Calculations on ZrScTi2Ni8In4 (I4/mmm) with mBEEF yield a density of states within about 0.4 eV of the Fermi level of 0.687 states/eV per atom.
With DFT-PBEsol, we obtain for Pd6Co (No. 12) a lowest optical phonon at the zone centre (negative if imaginary) of 106.8 cm⁻¹.